First-principles data

[LDA on r²SCAN+rVV10 geometries] a free-standing (001) film of 6 cation layers cut from polar orthorhombic (Pca21) Hf0.5Zr0.5O2, polar axis c, Hf and Zr in alternate planes, at +3% biaxial strain, with 1 × (OH⁻ added on the positive face and H⁺ added on the negative face) per 28 Å² cell (remark: not checked against measurements; includes the effect of the field from its faces' net charge; rough, as the bare film leaves this phase): H2O uptake energy of the bare film, normalised to the number of charge pairs placed on its faces (negative if favourable) = -0.541 eV
[one-shot HSE06 on r²SCAN+rVV10 orbitals and geometries] free-standing (011) slab of polar orthorhombic (Pca21) HfO2 with 8 cation layers, polar axis [001], NH occupying surface O sites at a coverage of 1 per 37 Å² on each face (remark: not checked against measurements; includes the effect of the field from its faces' net charge; it may have no barrier to the lower form; rough, as the bare film leaves this phase; only metastable): substitution energy relative to the clean slab, per O replaced by NH, with NH3 as reactant and H2O as by-product (negative if exothermic) = 1.917 eV
[PBEsol on r²SCAN+rVV10 geometries] a free-standing (010) film of 2 cation layers cut from polar orthorhombic (Pca21) ZrO2, polar axis c, with 2 × (O replaced by 2 F) on each face per 27 Å² cell (remark: not checked against measurements; the film left that phase as it relaxed, and what it became depends on the search; rough, as the bare film leaves this phase): ΔE_rxn per O exchanged for 2 F (clean-slab reference, HF consumed, H2O formed, negative if favored) = -2.170 eV
[LDA on r²SCAN+rVV10 geometries] (0001) slab in vacuum with 2 cation layers cleaved from bulk wurtzite ZnO (space group P6_3mc), 2×2 periodicity, ion pairs adsorbed at 2 per 36 Å², OH⁻ on the positive side and H⁺ on the negative side (remark: not checked against measurements; rough, as the bare film leaves this phase): H2O uptake energy of the bare film, normalised to the number of charge pairs placed on its faces (negative if favourable) = -0.697 eV